With r²SCAN, we obtain for an interstitial He atom in monoclinic ThHfO4 in P2/c, monoclinic a binding energy Eb of one inserted He atom of -0.85 eV, an excess volume of the cell with one added He atom over the pristine cell of 2.1 Å^3 and a change in total magnetic moment of the cell on adding one He atom of 0.00 μB.
Calculations on an interstitial He atom in trigonal Y2TeO6 in P321, trigonal with r²SCAN yield a binding energy Eb of one inserted He atom of -0.66 eV, an excess volume of the cell with one added He atom over the pristine cell of 1.7 Å^3 and a change in total magnetic moment of the cell on adding one He atom of 0.00 μB.
With r²SCAN, we obtain for an interstitial He atom in hexagonal Ba3SrRu2O9 in P6_3/mmc, hexagonal (remark: in a cell of 60 atoms) a binding energy Eb of one inserted He atom of -0.47 eV and an excess volume of the cell with one added He atom over the pristine cell of 5.8 Å^3.
With r²SCAN, we obtain for interstitial He in Hf2Ta4Rh5Ir2Sb7 in P1 (remark: in a cell of 20 atoms) a binding energy Eb of one inserted He atom of -0.62 eV and an excess volume of the cell with one added He atom over the pristine cell of 2.5 Å^3.
Calculations on an interstitial He atom in monoclinic Zr2CO in C2/c, monoclinic with r²SCAN (remark: in a cell of 16 atoms) yield a binding energy Eb of one inserted He atom of -2.72 eV and an excess volume of the cell with one added He atom over the pristine cell of 6.4 Å^3.
With r²SCAN, we obtain for an interstitial He atom in cubic Sc6Zr2C7 in Fm-3m, cubic a binding energy Eb of one inserted He atom of -0.54 eV, an excess volume of the cell with one added He atom over the pristine cell of -0.1 Å^3 and a change in total magnetic moment of the cell on adding one He atom of 0.73 μB.
With r²SCAN, we obtain for an interstitial He atom in monoclinic Y2Sc6Hf3S9 in Cm, monoclinic a binding energy Eb of one inserted He atom of -0.41 eV, an excess volume of the cell with one added He atom over the pristine cell of 3.3 Å^3 and a change in total magnetic moment of the cell on adding one He atom of 0.00 μB.
With r²SCAN, we obtain for interstitial He in Sr3Pd4H12 in P-6m2 a binding energy Eb of one inserted He atom of -0.15 eV, an excess volume of the cell with one added He atom over the pristine cell of 1.4 Å^3 and a change in total magnetic moment of the cell on adding one He atom of 0.00 μB.
Calculations on interstitial He in YV3O6 in C2/m with r²SCAN yield a binding energy Eb of one inserted He atom of -0.51 eV, an excess volume of the cell with one added He atom over the pristine cell of 2.4 Å^3 and a change in total magnetic moment of the cell on adding one He atom of 0.00 μB.
With r²SCAN, we obtain for an interstitial He atom in orthorhombic CaNb2O4 in Cmm2, orthorhombic a binding energy Eb of one inserted He atom of -0.49 eV, an excess volume of the cell with one added He atom over the pristine cell of 2.0 Å^3 and a change in total magnetic moment of the cell on adding one He atom of 0.00 μB.
With r²SCAN, we obtain for an interstitial He atom in tetragonal NaTaPd6 in P4/mmm, tetragonal (remark: with one Pd atom pushed out of its site) a binding energy Eb of one inserted He atom of -1.02 eV and an excess volume of the cell with one added He atom over the pristine cell of 40.3 Å^3.
With r²SCAN, we obtain for an interstitial He atom in MAX-phase Nb2GaC a binding energy Eb of one inserted He atom of -2.96 eV, an excess volume of the cell with one added He atom over the pristine cell of 7.3 Å^3 and a change in total magnetic moment of the cell on adding one He atom of 0.00 μB.